Computed values

transition-state theory on optB88-vdW//r²SCAN+rVV10 gives the reaction O-H* + Hf(NMe2)4 → O-Hf(NMe2)3* + HNMe2 (Hf(NMe2)4 = tetrakis(dimethylamido)hafnium) at a full inhibitor layer of butyltrihydroxysilane (bound by Si(nBu)(OH)3 + OH* → SiC4H11O3* + H2O; 4.2 per nm²), less one molecule per cell, on amorphous HfO$_{2}$ with 6.7 OH/nm² (1.19 nm² cell, gas at 10 Pa) (remark: not checked against measurements; one patch of a glass that a learned potential made; the inhibitors move aside, over an unknown barrier; the reference layer relaxed to a lower form; with estimated vibrations) a log10 of the site-normalized net reaction rate in s⁻¹ at 150 °C, with competing channels neglected of -28.2, a log10 of the site-normalized net reaction rate in s⁻¹ at 250 °C, with competing channels neglected of -23.9 and a log10 of the site-normalized net reaction rate in s⁻¹ at 350 °C, with competing channels neglected of -20.9.